DFT results

Ni1 Rh2 Zn4 (I4/mmm, #139) / r2SCAN meta-GGA / ⟨q_Bader⟩(Ni): -0.18 e / ⟨q_Bader⟩(Rh): -0.63 e / ⟨q_Bader⟩(Zn): 0.36 e
Cl8 Cs3 Hg2 K1 (P3̄m1, #164) / r2SCAN+rVV10 / ⟨q_Bader⟩(Cs): 0.89 e / ⟨q_Bader⟩(K): 0.83 e / ⟨q_Bader⟩(Hg): 0.88 e / ⟨q_Bader⟩(Cl): -0.66 e
Rh7 Ta3 (C2/m, #12) / r2SCAN meta-GGA / ⟨q_Bader⟩(Ta): 1.51 e / ⟨q_Bader⟩(Rh): -0.65 e
Fe2 Ir1 Ni6 (C2/m, #12) / r2SCAN meta-GGA / ⟨q_Bader⟩(Fe): 0.55 e / ⟨q_Bader⟩(Ni): -0.05 e / ⟨q_Bader⟩(Ir): -0.78 e
La6SnGe2Te3 (C2/m) / r2SCAN+rVV10 / ⟨q_Bader⟩(La): 1.56 e / ⟨q_Bader⟩(Sn): -1.71 e / ⟨q_Bader⟩(Ge): -1.87 e / ⟨q_Bader⟩(Te): -1.31 e
KLi3Pa4O12 (Im-3) / r2SCAN meta-GGA / ⟨q_Bader⟩(K): 0.82 e / ⟨q_Bader⟩(Li): 0.92 e / ⟨q_Bader⟩(Pa): 2.96 e / ⟨q_Bader⟩(O): -1.29 e
Ba6SbI5 (C2/m) / r2SCAN+rVV10 / ⟨q_Bader⟩(Ba): 1.20 e / ⟨q_Bader⟩(Sb): -2.03 e / ⟨q_Bader⟩(I): -1.04 e
Cu7 S20 Ti10 (Cm, #8) / r2SCAN meta-GGA / ⟨q_Bader⟩(Cu): 0.57 e / ⟨q_Bader⟩(Ti): 1.74 e / ⟨q_Bader⟩(S): -1.07 e
Al8 Ga2 Hf1 (Immm, #71) / r2SCAN meta-GGA / ⟨q_Bader⟩(Hf): 0.72 e / ⟨q_Bader⟩(Ga): -0.88 e / ⟨q_Bader⟩(Al): 0.13 e
Ca1 Ru1 Sn2 (Cmcm, #63) / r2SCAN meta-GGA / ⟨q_Bader⟩(Ca): 1.38 e / ⟨q_Bader⟩(Ru): -1.09 e / ⟨q_Bader⟩(Sn): -0.14 e
Nb3 Ru2 Ta1 (Cmmm, #65) / r2SCAN meta-GGA / ⟨q_Bader⟩(Ta): 0.02 e / ⟨q_Bader⟩(Nb): 0.82 e / ⟨q_Bader⟩(Ru): -1.24 e
NaBr11 (P-1) / r2SCAN+rVV10 / ⟨q_Bader⟩(Na): 0.87 e / ⟨q_Bader⟩(Br): -0.08 e
ZrGe (Pnma) / r2SCAN meta-GGA / ⟨q_Bader⟩(Zr): 1.36 e / ⟨q_Bader⟩(Ge): -1.36 e
Cr1 Mo1 V1 W1 (F4̄3m, #216) / r2SCAN meta-GGA / ⟨q_Bader⟩(V): 0.78 e / ⟨q_Bader⟩(W): -0.53 e / ⟨q_Bader⟩(Mo): -0.38 e / ⟨q_Bader⟩(Cr): 0.13 e
In1 Pd4 Pt4 (I4/mmm, #139) / r2SCAN meta-GGA / ⟨q_Bader⟩(Pd): -0.04 e / ⟨q_Bader⟩(Pt): -0.22 e / ⟨q_Bader⟩(In): 1.01 e
La1 P1 Pd1 (P6₃/mmc, #194) / r2SCAN meta-GGA / ⟨q_Bader⟩(La): 1.67 e / ⟨q_Bader⟩(Pd): -0.59 e / ⟨q_Bader⟩(P): -1.07 e